First-principles data

D022-TiNi3 | MEAM (force field) | shear modulus (Hill average) 80.74 GPa | Young's modulus (Hill average) 206.4 GPa | elastic constant C11 242.0 GPa | elastic constant C12 125.8 GPa | elastic constant C13 101.2 GPa | elastic constant C33 253.8 GPa
Li10ZnAgCu2 (space group C2) | PET-OMat-S (machine-learned potential) | shear modulus (Hill average) 9.23 GPa | Young's modulus (Hill average) 24.93 GPa | highest zone-centre vibration of the computed cell 418.0 cm⁻¹ | energy of mixing from Li5AgCu and Li5ZnCu in the Imm2 structure -1.542 meV/atom | Poisson's ratio (Hill average) 0.350 | longitudinal speed of sound in a polycrystal 3.765 km/s
Sc6AlN7 (space group #139) | DFT (PBEsol) | shear modulus (Hill average) 166.1 GPa | Young's modulus (Hill average) 396.1 GPa | elastic constant C11 438.0 GPa | elastic constant C12 85.70 GPa | elastic constant C13 115.3 GPa
Lu4Sc2IrO12 (space group P1) | HSE06 hybrid DFT | shear modulus (Hill average) 73.01 GPa | Young's modulus (Hill average) 190.4 GPa | largest spin moment on one atom 1.462 μB | energy of mixing from Sc6IrO12 and Lu6IrO12 in the R-3 structure 5.552 meV/atom | Poisson's ratio (Hill average) 0.304 | longitudinal speed of sound in a polycrystal 5.583 km/s